Interstitial Mn in 4H-SiC [P63mc] (4H polytype, charge +1) was studied in r²SCAN, where its minimum principal value of the onsite force-constant tensor Φii of the manganese atom equals 21.9 eV/Å², its on-site force constant of Mn along the intermediate principal axis equals 31.4 eV/Å² and its Mn self-force constant along the stiffest principal axis equals 31.4 eV/Å².
Within r²SCAN, Mn on the Al site in wurtzite AlN (neutral, 4 unpaired electrons) is found to have a minimum principal value of the onsite force-constant tensor Φii of the manganese atom of 14.8 eV/Å², an on-site force constant of Mn along the intermediate principal axis of 14.8 eV/Å² and a Mn self-force constant along the stiffest principal axis of 19.6 eV/Å².